Calculated properties

According to r2SCAN+rVV10, a surface Rh atom (bonded to H and 9 Rh; level with the adsorbate-free surface's top heavy atom; one of 2 alike) beside reacted SiHCl3 (split into Cl2Si (on Rh), H (on Rh) and Cl (on Rh)) on clean Rh(111) (adsorbed at a surface density of 1.01 × 10¹⁴ per cm²) (remark: other products may be lower) has a r(Rh-H) of 1.86 Å, a length of the shortest rhodium–rhodium bond of 2.66 Å and a longest Rh–Rh bond length of 2.70 Å.